PBE+D3(BJ) gives SnReS3Se (P3m1) (+2.4% uniaxial strain along [0001]) a calculated band gap of 0.00 eV.